First-principles data

t-HfO$_{2}$:Mg (P42/nmc) with 3.12% Mg on the cation sublattice and 1.56% charge-compensating V_O on the O sublattice, Hf$_{31}$MgO$_{63}$ SQS supercell, one configuration, matched to the polar phase's (001) plane at 0% biaxial strain, own lowest-energy orientation | r2SCAN+rVV10 (remark: the tetragonal cell is distorted, and is tetragonal only on average; the atoms moved further after the cell was relaxed, which leaves some stress) | mean Born effective charge of Mg 2.26 e | mean Born effective charge of Hf 5.18 e | mean Born effective charge of O -2.59 e